DFT results

An In atom (bonded to 5 O; 2.62 Å from the defect) at interstitial H (charge -1; as a hydroxyl; nearest metals Ga at 2.3 Å, Ga at 2.4 Å, Zn at 2.4 Å, In at 2.6 Å and Zn at 2.7 Å) in InGaZnO$_4$ in the amorphous state was studied in LAK on r²SCAN geometries (remark: such values missed their lab check, which had only other elements; a learned potential made the glass; it may ionize in a larger cell; metals trap two of the electrons, and in HSE06 such forms are almost never as stable as charge +1; includes a lasting rearrangement of the glass), where its C_Q(¹¹⁵In) equals 215 MHz.